Computed values

1. HfNiGe in Pnma: HSE06 density of states within about 0.4 eV of the Fermi energy 0.167 states/eV per atom